First-principles data

r²SCAN run on PbCdRh (No. 62) finished: bulk modulus B0 = 82 GPa
r²SCAN run on γ-CuTi finished: bulk modulus B0 = 145 GPa
r²SCAN run on NiTaGe (No. 62) finished: bulk modulus B0 = 218 GPa
r²SCAN run on Mo2CaO7 (No. 67) finished: bulk modulus B0 = 23 GPa
r²SCAN run on Re4W2C3 (No. 60) finished: bulk modulus B0 = 358 GPa
r²SCAN run on Ir4ScYB4 (No. 22) finished: bulk modulus B0 = 211 GPa
GGA-PBE run on cerium tetraboride (CeB4) (No. 127) finished: bulk modulus B0 = 182 GPa
r²SCAN run on VTiP (No. 62) finished: bulk modulus B0 = 197 GPa
r²SCAN run on Co3NbB2 (No. 191) finished: bulk modulus B0 = 292 GPa
r²SCAN run on Y3C4S (No. 71) finished: bulk modulus B0 = 115 GPa
r²SCAN run on lambda-tantalum pentoxide (No. 55) finished: bulk modulus B0 = 202 GPa
r2SCAN+rVV10 run on PaO2F (No. 156) finished: bulk modulus B0 = 156 GPa
r²SCAN run on ErNd2Li3Se2S4 (No. 164) finished: bulk modulus B0 = 46 GPa
r²SCAN run on Ag6Ba2Na (No. 191) finished: bulk modulus B0 = 39 GPa
r²SCAN run on Ca3Be3AsP3 (P63mc) finished: bulk modulus B0 = 68 GPa
r2SCAN+rVV10 run on rubidium tetrafluoroborate (RbBF4) (No. 62) finished: bulk modulus B0 = 24 GPa